First-principles data

Q: What does r2SCAN meta-GGA give for InMn3Sb5 in P6/mmm?
A: The magnetic moment per atom is 0.0 μB/atom.

Q: What does r2SCAN+U give for Cl6Fr3U in P21/c?
A: The magnetic moment per atom is 0.3 μB/atom.

Task: estimate the r2SCAN meta-GGA result for Ni6SnS2 in I4mm.
Answer: magnetic moment per atom 0.0 μB/atom

Q: What does r2SCAN+U give for Mg14NiO16Sr in P4/mmm?
A: The magnetic moment per atom is 0.0 μB/atom.

Task: estimate the r2SCAN meta-GGA result for CaNi3RhC in P6/mmm.
Answer: magnetic moment per atom 0.0 μB/atom

Task: estimate the r2SCAN meta-GGA result for Ni4Rh5 in I4/mmm.
Answer: magnetic moment per atom 0.9 μB/atom

Q: What does r2SCAN meta-GGA give for CoLa3Y in C2/m?
A: The magnetic moment per atom is 0.0 μB/atom.

Task: estimate the r2SCAN+rVV10 result for Eu(NH3)2Cl2 in C2/m.
Answer: magnetic moment per atom 0.6 μB/atom

Task: estimate the r2SCAN+U result for Tl2PuI2Br4 in C2/m.
Answer: magnetic moment per atom 0.0 μB/atom

Q: What does r2SCAN meta-GGA give for Ni2PtSc4Zn in R-3m?
A: The magnetic moment per atom is 0.0 μB/atom.

Task: estimate the r2SCAN+U result for Br8Pb2PuTl in P2/m.
Answer: magnetic moment per atom 0.4 μB/atom

Task: estimate the r2SCAN meta-GGA result for Fe2RhTi in F-43m.
Answer: magnetic moment per atom 1.2 μB/atom

Task: estimate the r2SCAN meta-GGA result for LaSc2Y in Amm2.
Answer: magnetic moment per atom 0.0 μB/atom

Task: estimate the r2SCAN meta-GGA result for CrNbTa4 in P4/mmm.
Answer: magnetic moment per atom 0.1 μB/atom

Task: estimate the r2SCAN meta-GGA result for CaCoNP in P4/nmm.
Answer: magnetic moment per atom 0.0 μB/atom

Q: What does r2SCAN+U give for F8Fe5O4 in Cmmm?
A: The magnetic moment per atom is 0.2 μB/atom.